- amorphous phase of In-Ga-Zn-O with 2:1:3 cation stoichiometry, O atom (bonded to 1 In, 1 Ga and 2 Zn; 2.76 Å from the defect) at an O vacancy holding one H (charge +1; as H on metal; the missing O was bonded to 2 In, 1 Ga and 1 Zn; nearest metals Ga at 1.7 Å, In at 2.2 Å, In at 2.5 Å, Zn at 2.5 Å and Ga at 3.2 Å): r²SCAN (remark: not checked against measurements; a learned potential made the glass; without the cell's charged background, about 0.2 eV higher per unit of positive charge; with the core hole its sign may differ) initial-state oxygen 1s core-electron binding energy minus its mean value in the film without defects 0.28 eV, initial-state contribution to the O 1s binding energy shift, referenced to the same atom with no defect present 0.04 eV
- non-crystalline In-Ga oxide of metal composition In:Ga = 1:2, O atom (bonded to 1 In and 2 Ga; to 1 In and 3 Ga without the defect; 2.04 Å from the defect) at an O vacancy (charge +2; the missing O was bonded to 2 In and 1 Ga; nearest metals Ga at 2.2 Å, In at 2.5 Å, Ga at 2.5 Å, In at 2.9 Å and In at 3.5 Å): r²SCAN (remark: not checked against measurements; a learned potential made the glass; without the cell's charged background, about 0.2 eV higher per unit of positive charge; with the core hole its sign may differ) initial-state oxygen 1s core-electron binding energy minus its mean value in the film without defects -0.18 eV, initial-state contribution to the O 1s binding energy shift, referenced to the same atom with no defect present -0.29 eV
- non-crystalline In-Zn oxide of metal composition In:Zn = 1:2, O atom (bonded to 2 In and 1 Zn; 2.87 Å from the defect) at interstitial H (charge -1; as H on metal; nearest metals Zn at 1.6 Å, In at 1.8 Å, Zn at 2.3 Å, Zn at 3.3 Å and In at 3.4 Å): r²SCAN (remark: not checked against measurements; a learned potential made the glass; usually not the lowest form at this charge; without the cell's charged background, about 0.2 eV higher per unit of positive charge; with the core hole its sign may differ) initial-state oxygen 1s core-electron binding energy minus its mean value in the film without defects -0.19 eV, initial-state contribution to the O 1s binding energy shift, referenced to the same atom with no defect present -0.11 eV
- non-crystalline Ga-Zn oxide of metal composition Ga:Zn = 1:5, O atom (bonded to 1 Ga and 2 Zn; 1.69 Å from the defect) at interstitial H (charge -1; as a hydroxyl; nearest metals Zn at 2.3 Å, Zn at 2.4 Å, Zn at 2.6 Å, Ga at 2.6 Å and Zn at 2.6 Å): r²SCAN (remark: not checked against measurements; a learned potential made the glass; metals trap two of the electrons, and in HSE06 such forms are almost never as stable as charge +1; includes a lasting rearrangement of the glass; without the cell's charged background, about 0.2 eV higher per unit of positive charge; with the core hole its sign may differ) initial-state oxygen 1s core-electron binding energy minus its mean value in the film without defects -0.41 eV, initial-state contribution to the O 1s binding energy shift, referenced to the same atom with no defect present 0.12 eV
- amorphous phase of In-Ga-Zn-O with 10:1:1 cation stoichiometry, O atom (bonded to 2 In and 1 Ga; 3.87 Å from the defect) at an O vacancy (charge +2; the missing O was bonded to 4 In; nearest metals In at 2.2 Å, In at 2.4 Å, In at 2.7 Å, In at 2.8 Å and In at 3.5 Å): r²SCAN (remark: not checked against measurements; a learned potential made the glass; without the cell's charged background, about 0.2 eV higher per unit of positive charge; with the core hole its sign may differ) initial-state oxygen 1s core-electron binding energy minus its mean value in the film without defects 0.23 eV, initial-state contribution to the O 1s binding energy shift, referenced to the same atom with no defect present 0.21 eV
- non-crystalline Ga-Zn oxide of metal composition Ga:Zn = 1:2, O atom (bonded to 1 Ga and 2 Zn; 2.93 Å from the defect) at interstitial H (charge -1; as a hydroxyl; nearest metals Ga at 2.3 Å, Zn at 2.4 Å, Zn at 2.6 Å, Zn at 2.7 Å and Zn at 3.0 Å): r²SCAN (remark: not checked against measurements; a learned potential made the glass; metals trap two of the electrons, and in HSE06 such forms are almost never as stable as charge +1; includes a lasting rearrangement of the glass; without the cell's charged background, about 0.2 eV higher per unit of positive charge; with the core hole its sign may differ) initial-state oxygen 1s core-electron binding energy minus its mean value in the film without defects -0.51 eV, initial-state contribution to the O 1s binding energy shift, referenced to the same atom with no defect present 0.28 eV
- amorphous phase of In-Ga-Zn-O with 1:3:6 cation stoichiometry, O atom (bonded to 2 In and 1 Ga; 3.42 Å from the defect) at an O vacancy (charge +2; the missing O was bonded to 2 Ga and 1 Zn; nearest metals Ga at 2.0 Å, Zn at 2.5 Å, Zn at 3.1 Å, Ga at 3.2 Å and Zn at 3.4 Å): r²SCAN (remark: not checked against measurements; a learned potential made the glass; includes a lasting rearrangement of the glass; without the cell's charged background, about 0.2 eV higher per unit of positive charge; with the core hole its sign may differ) initial-state oxygen 1s core-electron binding energy minus its mean value in the film without defects -0.34 eV, initial-state contribution to the O 1s binding energy shift, referenced to the same atom with no defect present 0.18 eV
- amorphous In-Ga-Zn oxide (In:Ga:Zn = 2:3:1), O atom (bonded to 2 In and 2 Ga; 2.65 Å from the defect) at an O vacancy holding one H (charge +1; as H on metal; the missing O was bonded to 2 In and 2 Ga; nearest metals Ga at 1.9 Å, Ga at 2.4 Å, In at 2.4 Å, In at 2.8 Å and In at 3.4 Å): r²SCAN (remark: not checked against measurements; a learned potential made the glass; without the cell's charged background, about 0.2 eV higher per unit of positive charge; with the core hole its sign may differ) initial-state oxygen 1s core-electron binding energy minus its mean value in the film without defects 0.18 eV, initial-state contribution to the O 1s binding energy shift, referenced to the same atom with no defect present -0.13 eV
- non-crystalline Ga-Zn oxide of metal composition Ga:Zn = 2:1, O atom (bonded to 2 Ga and 2 Zn; 3.68 Å from the defect) at an O vacancy holding one H (charge +1; as H on metal; the missing O was bonded to 2 Ga and 1 Zn; nearest metals Zn at 1.9 Å, Ga at 2.0 Å, Ga at 2.5 Å, Ga at 3.1 Å and Ga at 3.2 Å): r²SCAN (remark: not checked against measurements; a learned potential made the glass; without the cell's charged background, about 0.2 eV higher per unit of positive charge; with the core hole its sign may differ) initial-state oxygen 1s core-electron binding energy minus its mean value in the film without defects 0.54 eV, initial-state contribution to the O 1s binding energy shift, referenced to the same atom with no defect present 0.21 eV
- non-crystalline In-Ga oxide of metal composition In:Ga = 3:1, O atom (bonded to 2 In and 2 Ga; 2.95 Å from the defect) at interstitial H (charge -1; as a hydroxyl; nearest metals Ga at 2.3 Å, Ga at 2.4 Å, In at 2.8 Å, In at 3.0 Å and In at 3.1 Å): r²SCAN (remark: not checked against measurements; a learned potential made the glass; it may ionize in a larger cell; metals trap two of the electrons, and in HSE06 such forms are almost never as stable as charge +1; without the cell's charged background, about 0.2 eV higher per unit of positive charge; with the core hole its sign may differ) initial-state oxygen 1s core-electron binding energy minus its mean value in the film without defects 0.56 eV, initial-state contribution to the O 1s binding energy shift, referenced to the same atom with no defect present -0.11 eV
- amorphous phase of In-Ga-Zn-O with 1:1:2 cation stoichiometry, O atom (bonded to 2 Ga and 1 Zn; 3.21 Å from the defect) at interstitial H (charge -1; as H on metal; nearest metals Ga at 1.7 Å, Zn at 1.8 Å, Zn at 2.3 Å, Ga at 2.4 Å and Ga at 3.5 Å): r²SCAN (remark: not checked against measurements; a learned potential made the glass; usually not the lowest form at this charge; without the cell's charged background, about 0.2 eV higher per unit of positive charge; with the core hole its sign may differ) initial-state oxygen 1s core-electron binding energy minus its mean value in the film without defects -0.04 eV, initial-state contribution to the O 1s binding energy shift, referenced to the same atom with no defect present 0.13 eV
- amorphous In-Zn oxide (In:Zn = 5:1), interstitial H (charge -1; with two electrons trapped on metals): r²SCAN (remark: not checked against measurements; a learned potential made the glass; without the cell's charged background, about 0.2 eV higher per unit of positive charge; with the core hole its sign may differ; most sites may ionize in a larger cell; some sites aren't minima in HSE06; most sites include a lasting rearrangement of the glass; most sites are probably less stable than at charge +1) mean of 29 per-site averages of the initial-state O 1s XPS binding energy shift for non-hydroxyl oxygen within 4 Å of the defect, with respect to the same atoms in its absence -0.03 eV, initial-state O 1s binding energy shift (averaged over non-hydroxyl O within 4 Å of the defect, relative to the same atoms in the defect-free structure, minimum of 29 sites) -0.16 eV, initial-state O 1s BE shift (avg. over non-OH O within 4 Å of the defect vs. same atoms without it, max. of 29 sites) 0.28 eV
- amorphous-phase In2O3, O atom (bonded to 4 In; 3.20 Å from the defect) at interstitial H (charge -1; as a hydroxyl; nearest metals In at 2.6 Å, In at 2.7 Å, In at 2.8 Å, In at 2.8 Å and In at 2.9 Å): r²SCAN (remark: not checked against measurements; a learned potential made the glass; metals trap two of the electrons, and in HSE06 such forms are almost never as stable as charge +1; includes a lasting rearrangement of the glass; without the cell's charged background, about 0.2 eV higher per unit of positive charge; with the core hole its sign may differ) initial-state oxygen 1s core-electron binding energy minus its mean value in the film without defects 0.24 eV, initial-state contribution to the O 1s binding energy shift, referenced to the same atom with no defect present 0.07 eV
- non-crystalline In-Ga oxide of metal composition In:Ga = 1:5, O atom (bonded to 1 In and 2 Ga; 3.52 Å from the defect) at interstitial H (charge +1; as a hydroxyl; nearest metals Ga at 2.3 Å, Ga at 2.5 Å, In at 2.5 Å, Ga at 2.6 Å and Ga at 3.0 Å): r²SCAN (remark: not checked against measurements; a learned potential made the glass; without the cell's charged background, about 0.2 eV higher per unit of positive charge; with the core hole its sign may differ) initial-state oxygen 1s core-electron binding energy minus its mean value in the film without defects -0.14 eV, initial-state contribution to the O 1s binding energy shift, referenced to the same atom with no defect present -0.10 eV
- amorphous phase of In-Ga-Zn-O with 1:3:2 cation stoichiometry, O atom (bonded to 2 In and 1 Ga; 3.25 Å from the defect) at an O vacancy (charge +2; the missing O was bonded to 1 In, 2 Ga and 1 Zn; nearest metals In at 2.1 Å, Zn at 2.3 Å, Ga at 2.4 Å, Ga at 2.4 Å and In at 2.8 Å): r²SCAN (remark: not checked against measurements; a learned potential made the glass; without the cell's charged background, about 0.2 eV higher per unit of positive charge; with the core hole its sign may differ) initial-state oxygen 1s core-electron binding energy minus its mean value in the film without defects -0.14 eV, initial-state contribution to the O 1s binding energy shift, referenced to the same atom with no defect present 0.04 eV
- amorphous In-Zn oxide (In:Zn = 2:1), O atom (bonded to 2 In and 2 Zn; 3.16 Å from the defect) at an O vacancy holding one H (charge +1; as H on metal; the missing O was bonded to 3 In and 1 Zn; nearest metals Zn at 2.0 Å, In at 2.1 Å, In at 2.2 Å, In at 2.8 Å and In at 3.5 Å): r²SCAN (remark: not checked against measurements; a learned potential made the glass; without the cell's charged background, about 0.2 eV higher per unit of positive charge; with the core hole its sign may differ) initial-state oxygen 1s core-electron binding energy minus its mean value in the film without defects -0.16 eV, initial-state contribution to the O 1s binding energy shift, referenced to the same atom with no defect present 0.11 eV
- non-crystalline In-Ga oxide of metal composition In:Ga = 2:1, O atom (bonded to 3 In and 1 Ga; 2.44 Å from the defect) at an O vacancy holding two H (charge 0; as two H on metals; the missing O was bonded to 1 In and 2 Ga; nearest metals Ga at 2.0 Å, Ga at 2.1 Å, In at 2.4 Å, In at 2.9 Å and Ga at 3.6 Å): r²SCAN (remark: not checked against measurements; a learned potential made the glass; with the core hole its sign may differ) initial-state oxygen 1s core-electron binding energy minus its mean value in the film without defects 0.10 eV, initial-state contribution to the O 1s binding energy shift, referenced to the same atom with no defect present 0.16 eV
- amorphous In-Ga-Zn oxide (In:Ga:Zn = 5:1:6), O atom (bonded to 2 In and 1 Zn; 3.56 Å from the defect) at interstitial H (charge +1; as a hydroxyl; nearest metals Ga at 2.4 Å, In at 2.6 Å, Zn at 2.9 Å, In at 3.1 Å and In at 3.2 Å): r²SCAN (remark: not checked against measurements; a learned potential made the glass; without the cell's charged background, about 0.2 eV higher per unit of positive charge; with the core hole its sign may differ) initial-state oxygen 1s core-electron binding energy minus its mean value in the film without defects -0.19 eV, initial-state contribution to the O 1s binding energy shift, referenced to the same atom with no defect present 0.06 eV
- amorphous Ga2O3, O atom (bonded to 3 Ga; 2.90 Å from the defect) at an O vacancy holding one H (charge -1; as H on metal; the missing O was bonded to 3 Ga; nearest metals Ga at 2.0 Å, Ga at 2.0 Å, Ga at 2.6 Å, Ga at 2.7 Å and Ga at 3.0 Å): r²SCAN (remark: not checked against measurements; a learned potential made the glass; metals trap two of the electrons; without the cell's charged background, about 0.2 eV higher per unit of positive charge; with the core hole its sign may differ) initial-state oxygen 1s core-electron binding energy minus its mean value in the film without defects 0.40 eV, initial-state contribution to the O 1s binding energy shift, referenced to the same atom with no defect present -0.07 eV
- non-crystalline In-Zn oxide of metal composition In:Zn = 1:3, O atom (bonded to 4 Zn; 3.05 Å from the defect) at interstitial H (charge +1; as a hydroxyl; nearest metals Zn at 2.3 Å, Zn at 2.5 Å, In at 2.6 Å, In at 2.9 Å and Zn at 2.9 Å): r²SCAN (remark: not checked against measurements; a learned potential made the glass; includes a lasting rearrangement of the glass; without the cell's charged background, about 0.2 eV higher per unit of positive charge; with the core hole its sign may differ) initial-state oxygen 1s core-electron binding energy minus its mean value in the film without defects -0.05 eV, initial-state contribution to the O 1s binding energy shift, referenced to the same atom with no defect present 0.06 eV
- amorphous InGaZnO4 with a low mass density of 5.53 g cm⁻³, O atom (bonded to 2 In and 2 Zn; 2.74 Å from the defect) at an O vacancy holding one H (charge -1; as H on metal; the missing O was bonded to 3 In and 1 Zn; nearest metals Zn at 2.1 Å, In at 2.3 Å, In at 2.5 Å, In at 2.5 Å and In at 2.8 Å): r²SCAN (remark: not checked against measurements; a learned potential made the glass; it may ionize in a larger cell; metals trap two of the electrons, and in HSE06 such forms are almost never as stable as charge +1; without the cell's charged background, about 0.2 eV higher per unit of positive charge; with the core hole its sign may differ) initial-state oxygen 1s core-electron binding energy minus its mean value in the film without defects 0.23 eV, initial-state contribution to the O 1s binding energy shift, referenced to the same atom with no defect present -0.14 eV
- amorphous In-Ga-Zn oxide (In:Ga:Zn = 2:1:2), O atom (bonded to 4 In; 3.81 Å from the defect) at an O vacancy holding one H (charge +1; as H on metal; the missing O was bonded to 1 In, 1 Ga and 1 Zn; nearest metals Ga at 1.9 Å, Zn at 2.2 Å, Zn at 2.7 Å, In at 3.0 Å and Ga at 3.7 Å): r²SCAN (remark: not checked against measurements; a learned potential made the glass; without the cell's charged background, about 0.2 eV higher per unit of positive charge; with the core hole its sign may differ) initial-state oxygen 1s core-electron binding energy minus its mean value in the film without defects -0.08 eV, initial-state contribution to the O 1s binding energy shift, referenced to the same atom with no defect present -0.03 eV
- amorphous Ga-Zn oxide (Ga:Zn = 5:1), O atom (bonded to 2 Ga and 1 Zn; 2.56 Å from the defect) at interstitial H (charge -1; as H on metal; nearest metals Ga at 1.5 Å, Ga at 2.5 Å, Ga at 2.8 Å, Ga at 2.9 Å and Ga at 2.9 Å): r²SCAN (remark: not checked against measurements; a learned potential made the glass; usually not the lowest form at this charge; includes a lasting rearrangement of the glass; without the cell's charged background, about 0.2 eV higher per unit of positive charge; with the core hole its sign may differ) initial-state oxygen 1s core-electron binding energy minus its mean value in the film without defects -0.55 eV, initial-state contribution to the O 1s binding energy shift, referenced to the same atom with no defect present -0.10 eV
- non-crystalline Ga-Zn oxide of metal composition Ga:Zn = 1:1, O atom (bonded to 1 Ga and 3 Zn; 3.86 Å from the defect) at an O vacancy holding one H (charge -1; as H on metal; the missing O was bonded to 2 Ga and 2 Zn; nearest metals Ga at 1.1 Å, Ga at 1.7 Å, Zn at 2.3 Å, Zn at 2.4 Å and Zn at 3.5 Å): r²SCAN (remark: not checked against measurements; a learned potential made the glass; metals trap two of the electrons; without the cell's charged background, about 0.2 eV higher per unit of positive charge; with the core hole its sign may differ) initial-state oxygen 1s core-electron binding energy minus its mean value in the film without defects -0.09 eV, initial-state contribution to the O 1s binding energy shift, referenced to the same atom with no defect present 0.08 eV